DFT results

Calculations on a recoiling Sb atom in Sb2Te3 (tetradymite structure, bonded to 6 Te, 140-atom cell at 0 K, at r2SCAN+rVV10's lattice, kicked along [-0.07 1 -0.93 -0.04], 44° from pointing at a bonded neighbour, on a line that passes 2.0 Å from the Sb atom 3.8 Å ahead) with r2SCAN molecular dynamics (remark: not checked against measurements; from the kinematics of one head-on collision with a free atom) yield a minimum H ion energy to give the threshold recoil (for any lasting damage) of 292 eV, a minimum He ion energy to give the threshold recoil (for any lasting damage) of 77.2 eV, a minimum B ion energy to give the threshold recoil (for any lasting damage) of 31.8 eV, a minimum F ion energy to give the threshold recoil (for any lasting damage) of 20.4 eV, a minimum Ar ion energy to give the threshold recoil (for any lasting damage) of 12.8 eV and a minimum As ion energy to give the threshold recoil (for any lasting damage) of 10.1 eV.